Q: What does DFT-r2SCAN give for TiCuGe in Pnma?
A: The highest phonon frequency ω_max is 289 cm^-1, the average phonon wavenumber is 191 cm^-1, the θ_D (from mean phonon frequency) is 367 K, the width of the largest phonon bandgap is 0 cm^-1, the vibrational zero-point energy is 35.5 meV/atom and the specific heat capacity at constant volume c_V (T = 298 K) is 0.376 J/g·K.